{"formula": "CsCl-type NiMn", "xc": "LDA", "net magnetic moment μ [Bohr magnetons per atom]": 2.05}
{"formula": "WMo2ReTe8", "case": "atomically thin sheet", "xc": "PBEsol", "net magnetic moment μ [Bohr magnetons per atom]": 0.05}
{"formula": "Ca2MnGaF9", "sg": "P21", "xc": "PBE+U", "net magnetic moment μ [Bohr magnetons per atom]": 0.39}
{"formula": "Fe2IrPt3Ni2", "sg": "Pmmm", "xc": "PBEsol", "net magnetic moment μ [Bohr magnetons per atom]": 1.18}